Calculated properties

derived from diffusion Monte Carlo on cohesion (with LDA's fixed nodes) and from the RPA on formation and cohesion (on r2SCAN's orbitals) predicts that AlSbO4 (P-42_1m) has a cohesive energy missed by the RPA of 0.36 eV atom⁻¹.